Task: estimate the HSE06 on r2SCAN geometries result for an O atom (bonded to 1 In, 1 Ga and 1 Zn; to 2 In, 1 Ga and 1 Zn without the defect; 2.36 Å from the defect) at an O vacancy (charge +2; the missing O was bonded to 2 In and 1 Zn; nearest metals In at 2.2 Å, Zn at 2.3 Å, In at 2.4 Å, Ga at 3.2 Å and In at 3.5 Å) in low-density non-crystalline InGaZnO₄ (mass density 4.75 g/cm³) (remark: such values missed their lab check; a learned potential made the glass; includes a lasting rearrangement of the glass).
Answer: oxygen-17 quadrupolar coupling C_Q 5.13 MHz